DFT results

Q: What does r2SCAN meta-GGA give for an In atom (with a share of the trapped electrons; neighbours O at 2.14, 2.19, 2.25 and 2.58 Å; H at 2.10 Å; nearest metal Ga at 2.63 Å; 1.72 Å from the defect) at an O vacancy holding one H (charge -1; as H on metal; the missing O was bonded to 1 In and 2 Ga; nearest metals In at 1.7 Å, Ga at 1.9 Å, Ga at 1.9 Å, Ga at 3.2 Å and Ga at 3.6 Å) in amorphous InGaZnO_x (In/Ga/Zn molar ratio 1/4/1) (remark: a learned potential made the glass; metals trap two of the electrons, and in HSE06 such forms are almost never as stable as charge +1)?
A: The s-electron gain inside the atomic sphere vs. the same atom with no defect is 0.12.

Task: estimate the r2SCAN meta-GGA result for a Ga atom (with a share of the trapped electrons; neighbours O at 1.84, 1.91 and 2.04 Å; nearest metal Zn at 2.41 Å; 4.08 Å from the defect) at interstitial H (charge -1; as a hydroxyl; nearest metals Zn at 2.2 Å, Ga at 2.5 Å, Zn at 2.5 Å, Zn at 2.7 Å and Ga at 3.0 Å) in amorphous oxide of Ga and Zn in the atomic ratio 1:1 (remark: a learned potential made the glass; metals trap two of the electrons).
Answer: s-electron gain inside the atomic sphere vs. the same atom with no defect 0.13

Q: What does r2SCAN meta-GGA give for an In atom (with a share of the trapped electrons; neighbours O at 2.15, 2.20, 2.25 and 2.29 Å; nearest metal In at 2.90 Å; 2.04 Å from the defect) at an O vacancy holding one H (charge -1; as H on metal; the missing O was bonded to 4 In; nearest metals In at 1.6 Å, In at 2.0 Å, In at 2.3 Å, In at 2.7 Å and In at 3.8 Å) in amorphous In-Ga-Zn oxide (In:Ga:Zn = 4:1:1) (remark: a learned potential made the glass; it may ionize in a larger cell; metals trap two of the electrons, and in HSE06 such forms are almost never as stable as charge +1)?
A: The s-electron gain inside the atomic sphere vs. the same atom with no defect is 0.12.

Task: estimate the r2SCAN meta-GGA result for an In atom (with a share of the trapped electrons; neighbours O at 2.13, 2.14 and 2.16 Å; nearest metal Zn at 2.72 Å; 1.57 Å from the defect) at an O vacancy with one H 2.5 Å away (charge -1; as H on metal; the missing O was bonded to 1 In and 3 Zn; the metals nearest to the vacant site are In at 1.6 Å, Zn at 1.8 Å, Zn at 1.8 Å, Zn at 2.1 Å and In at 3.4 Å) in amorphous oxide of In and Zn in the atomic ratio 1:2 (remark: a learned potential made the glass; it may ionize in a larger cell; metals trap two of the electrons, and in HSE06 such forms are almost never as stable as charge +1).
Answer: s-electron gain inside the atomic sphere vs. the same atom with no defect 0.10

Q: What does r2SCAN meta-GGA give for a Ga atom (with a share of the trapped electrons; neighbours O at 1.89, 1.92 and 2.08 Å; nearest metal Ga at 2.54 Å; 1.28 Å from the defect) at an O vacancy with one H 2.9 Å away (charge -1; as H on metal; the missing O was bonded to 3 Ga; the metals nearest to the vacant site are Ga at 1.3 Å, Ga at 1.6 Å, Ga at 2.6 Å, Ga at 3.5 Å and Ga at 3.5 Å) in a-Ga2O3 (remark: a learned potential made the glass; metals trap two of the electrons)?
A: The s-electron gain inside the atomic sphere vs. the same atom with no defect is 0.13.